At the HSE06+BSE level, chalcopyrite BeGeN2 (+0.8% biaxial strain in the (001) plane) shows a refractive index n at 589 nm with electron-hole interaction of 2.335.

In experiments on unstrained ZrO2 (phase not stated), the refractive index is 2.13. At the HSE06+BSE level, ferroelectric orthorhombic zirconium dioxide (+3.6% shear strain between [001] and [010]) shows a refractive index n at 589 nm with electron-hole interaction of 2.347.

According to G0W0+BSE, scandium aluminate (ScAlO3) (space group Pm-3m) has a refractive index n at 589 nm with electron-hole interaction of 2.418.

According to HSE06+BSE, AcZn2PN4 (space group I-42m) (+0.75% biaxial strain in the (100) plane) has a refractive index n at 589 nm with electron-hole interaction of 2.562.

At the HSE06+BSE level, MgZnO2 (space group P3m1) shows a refractive index n at 589 nm with electron-hole interaction of 1.962.

At the HSE06+BSE level, YScO2S (space group P4mm) shows a refractive index n at 589 nm with electron-hole interaction of 2.337.

According to HSE06+BSE, BeCu2Cl4 (space group I-42m) (at 16 GPa) has a refractive index n at 589 nm with electron-hole interaction of 2.076.

At the HSE06+BSE level, BaSrCaB2O6 (space group Cm) shows a refractive index n at 589 nm with electron-hole interaction of 1.882.

At the G0W0+BSE level, Sr6HfO8 (space group Fm-3m) shows a refractive index n at 589 nm with electron-hole interaction of 1.945.

At the HSE06+BSE level, CsRbLa2O4 (space group P-6m2) (+1.5% biaxial strain in the (0001) plane) shows a refractive index n at 589 nm with electron-hole interaction of 2.059.

According to HSE06+BSE, FrKBr2 (space group R-3m) (on the lattice of FrKCl2) has a refractive index n at 589 nm with electron-hole interaction of 1.869.

As measured, unstrained LaAlO3 (R-3c) has a refractive index of 2 (single crystal, at 611 nm). According to G0W0+BSE, rhombohedral LAO (space group R-3c) (+1.5% shear strain between [1-100] and [11-20]) has a refractive index n at 589 nm with electron-hole interaction of 2.123.

According to HSE06+BSE, rhombohedral BiAlO3 (space group R3c) has a refractive index n at 589 nm with electron-hole interaction of 2.572.

At the G0W0+BSE level, RbK2NaI4 (space group P2/m) shows a refractive index n at 589 nm with electron-hole interaction of 1.785.

According to HSE06+BSE, yttrium oxyselenide (Y2O2Se) (space group P-3m1) (+3.6% biaxial strain in the (0001) plane) has a refractive index n at 589 nm with electron-hole interaction of 2.342.

According to HSE06+BSE, AlBN2 (space group R3m) (+1.6% uniaxial strain along [0001]) has a refractive index n at 589 nm with electron-hole interaction of 2.281.

Experimentally, LiGaO2 (Pna21) has a refractive index of 1.7768 (single crystal, at 500 nm, middle principal value). According to HSE06+BSE, LiGaO2 (space group I-42d) has a refractive index n at 589 nm with electron-hole interaction of 1.878.

At the HSE06+BSE level, MgY2GeO6 (space group R-3) shows a refractive index n at 589 nm with electron-hole interaction of 2.042.

At the HSE06+BSE level, Fr2BaSrF6 (space group Fm-3m) shows a refractive index n at 589 nm with electron-hole interaction of 1.565.

According to HSE06+BSE, SiN2 (space group Pa-3) (+1.5% uniaxial strain along [110]) has a refractive index n at 589 nm with electron-hole interaction of 2.356.

According to HSE06+BSE, SrCaO2 (space group I41/amd) (+3% uniaxial strain along [110]) has a refractive index n at 589 nm with electron-hole interaction of 1.995.

In the lab, AlN (P63mc) at ambient pressure shows a refractive index of 2.15 (at 413.3 nm). According to HSE06+BSE, rock-salt aluminum nitride (at 5 GPa) has a refractive index n at 589 nm with electron-hole interaction of 2.367.

Measurements on unstrained BaSnO3 (cubic perovskite, Pm-3m) find a refractive index of 1.92 (single crystal, at 1800 nm). At the HSE06+BSE level, barium tin oxide (BaSnO3) (space group Cmmm) (on the lattice of BaTiO3) shows a refractive index n at 589 nm with electron-hole interaction of 2.087.

At the HSE06+BSE level, Y2O2ClI (space group P4mm) (on the lattice of La2O2ClI) shows a refractive index n at 589 nm with electron-hole interaction of 2.181.

As measured, unstrained Si3N4 (phase not stated) has a refractive index of 2 (at 500 nm). At the HSE06+BSE level, gamma-silicon nitride (+2.4% uniaxial strain along [001]) shows a refractive index n at 589 nm with electron-hole interaction of 2.269.

Experiment gives ZnSiN2 (Pna21) a refractive index of 2.18 (film, at 676.4 nm, in the basal plane, TM guided mode, assumed to be n_y). According to HSE06+BSE, chalcopyrite zinc silicon nitride (-1% biaxial strain in the (001) plane) has a refractive index n at 589 nm with electron-hole interaction of 2.329.

At the HSE06+BSE level, Sc2ZnGeO6 (space group R3) shows a refractive index n at 589 nm with electron-hole interaction of 2.128.

At the HSE06+BSE level, InB3N4 (space group P-43m) (-1% biaxial strain in the (111) plane) shows a refractive index n at 589 nm with electron-hole interaction of 2.390.

According to HSE06+BSE, orthorhombic magnesium silicon nitride (+1.6% biaxial strain in the (001) plane) has a refractive index n at 589 nm with electron-hole interaction of 2.157.

At the G0W0+BSE level, wurtzite BeSe (space group P63mc) shows a refractive index n at 589 nm with electron-hole interaction of 2.586.

At the HSE06+BSE level, CsKBr2 (space group R-3m) (at 3 GPa) shows a refractive index n at 589 nm with electron-hole interaction of 1.859.

According to HSE06+BSE, Hg2PCl2 (space group C2/m) has a refractive index n at 589 nm with electron-hole interaction of 2.887.